When the reaction Zn-O + NH3 → Zn-NH2 + H-O of one molecule with one Zn-O bond in a-Zn2SiO4 (at one 3.35 Å bond picked for a low transition state, with the attacked Zn bonded to 3 O, and the leaving O to 1 Si and 2 Zn at angles of 65°, 113° and 139° to the bond, with the molecule beside it, before it reacts) is calculated with r2SCAN+rVV10 (remark: a learned potential made the glass; other bonds change too), the net charge on the attacked Zn by Bader partitioning is 1.30 e, the Bader charge of the leaving oxygen is -1.47 e, the net Bader charge on the reacting molecule's N is -1.28 e and the QTAIM charge of the transferred H atom is 0.50 e.